Q: What does r2SCAN give for V$_{2}$PdMgO$_{6}$ (P1)?
A: The largest atomic magnetic moment is 0.70 μB, the magnetization is 0.00 T and the lowest energy among non-FM spin configurations, referenced to FM is -4 meV per magnetic atom.

Task: estimate the r2SCAN result for GaMg$_{2}$CuS$_{4}$ (I$\bar{4}$).
Answer: calculated band gap 2.1 eV

As measured, SmFeO3 (Pnma) has an optical gap of 2.06 eV.
Q: What does HSE06 give for SmFeO3 (R3c) (remark: 4f levels left out)?
A: The calculated band gap is 3.8 eV.

Q: What does r2SCAN give for Cs3Mn2Se4 (C2/c)?
A: The bulk modulus K is 17 GPa.

Q: What does r2SCAN+rVV10 give for InAuTe$_{2}$ (I$\bar{4}$2d)?
A: The bulk modulus K is 52 GPa.

Task: estimate the r2SCAN+rVV10 result for BiIn$_{2}$Sb (P2/m).
Answer: average volume per atom 35 Å³ per atom

Q: What does PBEsol give for AlNi$_{2}$Si (Fm$\bar{3}$m)?
A: The formation energy from the elements is -0.6 eV/atom.

Q: What does r2SCAN+rVV10 give for Pt$_{2}$Y$_{2}$Te$_{5}$ (P4$_{2}$/m)?
A: The formation energy from the elements is -0.9 eV/atom.

When Bi2O3 (β, tetragonal, P-421c) is measured, the band gap is 2.58 eV.
Q: What does r2SCAN give for Bi$_{2}$O$_{3}$ (P3$_{1}$) (spin-unpolarized)?
A: The calculated E$_{g}$ (direct) is 2.63 eV.

Task: estimate the HSE06 result for Ru$_{3}$Ca$_{2}$O$_{8}$ (C2/m).
Answer: calculated E$_{g}$ (direct) 1.85 eV

Task: estimate the r2SCAN result for the (110) facet of BeMgSi$_{2}$ (P4$_{2}$/nmc).
Answer: valence band maximum below the vacuum level 4.0 eV

Task: estimate the r2SCAN+U result for FeRbO$_{2}$ (P2$_{1}$).
Answer: ρ 3.80 g cm⁻³ and energy above the convex hull of competing phases 71 meV/atom

Task: estimate the r2SCAN result for Ni$_{7}$Co$_{3}$La$_{2}$ (P6/mmm).
Answer: calculated band gap 0.0 eV

Task: estimate the r2SCAN+rVV10 result for Ge5Se4S (Cmc21).
Answer: average volume per atom 23 Å³ per atom

Task: estimate the r2SCAN result for FeTh$_{4}$C$_{3}$ (Amm2).
Answer: average volume per atom 19 Å³ per atom

Task: estimate the HSE06 result for W$_{2}$PoO$_{8}$ (Fd$\bar{3}$m).
Answer: calculated E$_{g}$ (direct) 5.07 eV and calculated band gap with SOC 3.89 eV

Q: What does r2SCAN give for Mo$_{3}$C$_{2}$ (Fddd)?
A: The rigidity modulus is 159.3 GPa and the elastic modulus is 400 GPa.

Q: What does r2SCAN give for Co$_{4}$Mg$_{3}$Ge$_{3}$ (P4/nmm)?
A: The formation energy from the elements is -0.2 eV/atom.

Task: estimate the r2SCAN+rVV10 result for AsTe (P2$_{1}$/c).
Answer: magnetic moment per atom 0.0 μ_B/atom

Task: estimate the r2SCAN+rVV10 result for TaAl$_{2}$CaS$_{6}$ (P$\bar{1}$).
Answer: ρ 3.56 g cm⁻³, energy above the convex hull of competing phases 43 meV/atom and cohesive energy (E$_{coh}$) 5.12 eV/atom

Q: What does r2SCAN+rVV10 give for NiP (P6$_{3}$/mmc)?
A: The calculated band gap is 0.0 eV.

Q: What does r2SCAN+rVV10 give for Ta$_{2}$O$_{3}$ (P4/m)?
A: The rigidity modulus is 110 GPa and the elastic modulus is 286 GPa.

Task: estimate the r2SCAN result for CeOs2 (P63/mmc).
Answer: magnetic moment per atom 0.0 μ_B/atom

Task: estimate the r2SCAN result for SrZnSb3 (P21/m).
Answer: average volume per atom 31 Å³ per atom

Task: estimate the r2SCAN result for SnCo$_{3}$Si (Pmmm).
Answer: largest atomic magnetic moment 1.32 μB, magnetization 0.26 T, magnitude of the spin polarization at the Fermi level 28 % and lowest energy among non-FM spin configurations, referenced to FM 6 meV per magnetic atom

Q: What does r2SCAN give for the (11$\bar{2}$) facet of Pd$_{13}$Ni$_{2}$ (P$\bar{1}$)?
A: The γ$_{surf}$ is 1.5 J m⁻².

Q: What does HSE06 with spin-orbit coupling give for ZnAg$_{2}$SiS$_{4}$ (I$\bar{4}$)?
A: The offset of the lowest direct bandgap above the fundamental bandgap (HSE06 hybrid functional with spin–orbit interaction) is 0.16 eV and the HSE06 band gap reduction due to spin-orbit coupling is 0.02 eV.

When BaF2 (fluorite, Fm-3m) is measured, the surface energy is 0.28 J/m² (controlled cleavage).
Q: What does r2SCAN give for the (331) facet of cubic BaF$_{2}$ (Fm$\bar{3}$m)?
A: The γ$_{surf}$ is 0.5 J m⁻².

When Ni3Pr (R-3m) is measured, the saturation moment per atom is 0.393 μB.
Task: estimate the r2SCAN result for PuNi3-type Ni$_{3}$Pr (remark: 4f moments left out; the magnetic order is undecided).
Answer: magnetic moment per atom 0.1 μ_B/atom

Q: What does r2SCAN give for ScZr4Ti3Fe16 (P3m1)?
A: The bulk modulus K is 138 GPa.

Task: estimate the r2SCAN result for Au$_{3}$NiLa$_{4}$ (Pmm2).
Answer: average volume per atom 27 Å³ per atom

Task: estimate the PBEsol+DMFT at 600 K with a fixed double counting result for Mn4C3N (P-43m) (double counting: fixed, bands: pbesol, kelvin: 600).
Answer: magnetic-ion contribution to the states at the poorer edge of the DMFT gap (0 if there is no gap or a wide band sets it) 0.00 % and DMFT lasting moment m averaged over the Mn sites 1.37 μB